Simulation summary

Task: estimate the r²SCAN result for an In atom (bonded to 6 O; 3.62 Å from the defect) at an O vacancy (charge +2; the missing O was bonded to 2 Ga and 1 Zn; nearest metals Zn at 1.9 Å, Ga at 2.1 Å, Ga at 2.7 Å, In at 3.6 Å and Ga at 3.8 Å) in amorphous InGaZnO4 (remark: such values missed their lab check, which had only other elements; a learned potential made the glass; includes a lasting rearrangement of the glass).
Answer: nuclear quadrupole interaction constant C_Q(¹¹⁵In) -312 MHz and EFG asymmetry parameter η 0.42